First-principles data

Compound; Space group; Functional; Result
monoclinic lithium gold iodide LiAuI4; P21/c, no. 14; r2SCAN+rVV10, averaged at 300 K; mean hole effective mass mh* 1.87 m₀
orthorhombic PbGaO(BO3); Pnma, no. 62; r2SCAN, averaged at 300 K; mean hole effective mass mh* 2.14 m₀
CdI2-type silicon disulfide; -; r2SCAN+rVV10, averaged at 300 K; mean hole effective mass mh* 0.59 m₀
cubic rubidium magnesium cadmium iodide Rb2MgCdI6; Fm-3m, no. 225; r2SCAN+rVV10, averaged at 300 K; mean hole effective mass mh* 1.12 m₀
trigonal calcium cadmium phosphide CaCd2P2; P-3m1, no. 164; r2SCAN, averaged at 300 K; mean hole effective mass mh* 0.48 m₀
Ba3SbI3; Pm-3m; r2SCAN+rVV10, averaged at 300 K; mean hole effective mass mh* 0.42 m₀
rhombohedral lead gallium niobium oxide Pb2GaNbO6; R3, no. 146; r2SCAN, averaged at 300 K; mean hole effective mass mh* 0.66 m₀
monoclinic barium tin sulfide BaSnS2; P21/c, no. 14; r2SCAN+rVV10, averaged at 300 K; mean hole effective mass mh* 0.59 m₀
orthorhombic ZnGaPS; Pmn21, no. 31; a calculation of effective masses (r2SCAN on HSE06's structure, without spin-orbit coupling); "mean hole effective mass mh* 0.39 m₀; m*_DOS,e 0.17 m₀; m*e along the lightest axis 0.17 m₀; maximum directional electron effective mass 0.18 m₀; energy separation to the next conduction band at the CBM 0.27 eV; density of states effective mass of holes mdh 1.14 m₀"
cesium tin(IV) iodide double perovskite; -; r2SCAN+rVV10, averaged at 300 K; mean hole effective mass mh* 1.16 m₀
monoclinic calcium iron zinc arsenide CaFeZnAs2; P21/c, no. 14; r2SCAN, averaged at 300 K; mean hole effective mass mh* 2.49 m₀
orthorhombic sodium cadmium phosphide NaCdP; Pnma, no. 62; r2SCAN, averaged at 300 K; mean hole effective mass mh* 0.61 m₀
monoclinic GaTeI; P21/c, no. 14; r2SCAN+D4, averaged at 300 K; mean hole effective mass mh* 1.49 m₀
demicheleite-(I) (bismuth sulfoiodide); -; r2SCAN, averaged at 300 K; mean hole effective mass mh* 1.12 m₀
2H-LiNbS2; P63/mmc, no. 194; r2SCAN+rVV10, averaged at 300 K; mean hole effective mass mh* 0.57 m₀
monoclinic strontium magnesium mercury phosphide Sr5Mg6Hg4P10; C2/m, no. 12; r2SCAN, averaged at 300 K; mean hole effective mass mh* 0.39 m₀
orthorhombic aluminum antimonate (AlSbO4); Pnc2, no. 30; a calculation of effective masses (r2SCAN on HSE06's structure, without spin-orbit coupling); "mean hole effective mass mh* 2.67 m₀; m*_DOS,e 0.34 m₀; m*e along the lightest axis 0.32 m₀; maximum directional electron effective mass 0.36 m₀; energy separation to the next conduction band at the CBM 3.44 eV; density of states effective mass of holes mdh 4.76 m₀"
trigonal Hf2N2S; P-3m1, no. 164; r2SCAN, averaged at 300 K; mean hole effective mass mh* 0.48 m₀
tetragonal KGe2I5; I4/mcm, no. 140; r2SCAN+rVV10, averaged at 300 K; mean hole effective mass mh* 1.80 m₀
Na2CuP; Cmcm; r2SCAN+rVV10, averaged at 300 K; mean hole effective mass mh* 0.72 m₀
monoclinic SnGeI4; P2/m, no. 10; r2SCAN, averaged at 300 K; mean hole effective mass mh* 1.12 m₀
defect chalcopyrite CdAl2S4; I-4; a calculation of effective masses (r2SCAN on HSE06's structure, without spin-orbit coupling); "mean hole effective mass mh* 2.89 m₀; m*_DOS,e 0.29 m₀; m*e along the lightest axis 0.27 m₀; maximum directional electron effective mass 0.37 m₀; energy separation to the next conduction band at the CBM 0.64 eV; density of states effective mass of holes mdh 8.19 m₀"
K2MnAsCl; P4/nmm; r2SCAN+rVV10, averaged at 300 K; mean hole effective mass mh* 0.79 m₀
orthorhombic LaYO2Te; Cmcm, no. 63; r2SCAN, averaged at 300 K; mean hole effective mass mh* 0.54 m₀